m-ZrO2 (100) slab in vacuum (P21/c, 6 cation layers), NH groups replacing surface oxygen one for one, 1 per 28 Å² on each face
functional: r²SCAN+rVV10
remark: not checked against measurements
mean bond length of N bound to 4 cations (inside the film): 2.12 Å
mean Bader charge of N bound to 4 cations (inside the film): -1.63 e

free-standing wurtzite (P6_3mc) AlN(0001) slab with 2 cation layers, bare, faces named by its polarization as cut
functional: r²SCAN+rVV10
remark: not checked against measurements; the film left that phase as it relaxed, and what it became depends on the search
avg. N bond length (N CN = 4, negative polar face): 1.88 Å
average Bader charge of 4-fold cation-coordinated nitrogen at the negatively polarized surface: -2.41 e

free-standing (110) slab of tetragonal (P42/nmc) Hf0.5Zr0.5O2 with 6 cation layers, indexed on a 3.6 × 3.6 × 5.2 Å cell, Hf and Zr in alternate planes, with 1 × (3 O replaced by 2 N) on each face per 26 Å² cell
functional: r²SCAN+rVV10
remark: not checked against measurements; the film left that phase as it relaxed, and what it became depends on the search
average bond length d_avg of N coordinated to 4 metal atoms at the surface with higher E_vac: 2.19 Å
average Bader charge of N bonded to 4 cations at the surface with the higher vacuum level: -1.73 e
average bond length d_avg of O coordinated to 2 metal atoms at the surface with higher E_vac: 2.03 Å
average Bader charge of O bonded to 2 cations at the surface with the higher vacuum level: -1.29 e

m-HfO2 (-111) slab in vacuum (P21/c, 5 cation layers), NH groups replacing surface oxygen one for one, 2 per 44 Å² on each face
functional: r²SCAN+rVV10
remark: not checked against measurements
average metal–nitrogen bond distance for surface N bonded to 4 cations: 2.11 Å
average Bader charge of 4-fold coordinated surface N: -1.70 e
average metal–NH2 bond length of surface μ_2-NH2: 2.29 Å
mean Bader charge of surface μ_2-NH2: -0.62 e
average metal–oxygen bond distance for surface O bonded to 3 cations: 2.13 Å
average Bader charge of 3-fold coordinated surface O: -1.33 e

free-standing (0001) film of 10 cation layers cut from layered hexagonal (P63/mmc) GaN, indices in the a, b, c = 3.3, 3.3, 4.7 Å setting, adsorbate-free
functional: r²SCAN+rVV10
remark: not checked against measurements
average metal–nitrogen bond distance for surface N bonded to 4 cations: 2.01 Å
average Bader charge of 4-fold coordinated surface N: -1.61 e